First-principles data

Task: estimate the r2SCAN+rVV10 result for P63/mmc C(0001) on I41/amd SrCu2O2(101).
Answer: shortest distance across 3.01 Å and interface dipole 1.02 eV

Task: estimate the r2SCAN+rVV10 result for the cubic Au(111)/cubic Cu3VS4(110) interface.
Answer: shortest distance across 2.48 Å and interface dipole 0.674 eV

Task: estimate the r2SCAN+rVV10 result for the cubic Mo(110)/orthorhombic BaSiO3(001) interface.
Answer: shortest distance across 2.14 Å and interface dipole 2.83 eV

Q: What does r2SCAN+rVV10 give for the cubic Ag(100)/tetragonal CaCrO4(101) interface, lattice match 2?
A: The shortest distance across is 2.38 Å and the interface dipole is 0.724 eV.